Simulation summary

Formula & Space group & System & Functional & Computed bandgap [eV] \\
\hline
Sc2AlN3 & Immm & at 5 GPa & evGW@r2SCAN & 1.9 \\
Cd4BeSe2Te3 & #44 & - & DFT-r2SCAN & 1.1 \\
Ti2Mo2N3 & #12 & - & DFT-HSE06 & 0.0 \\
strontium molybdate(VI) & #63 & - & evGW@r2SCAN & 7.4 \\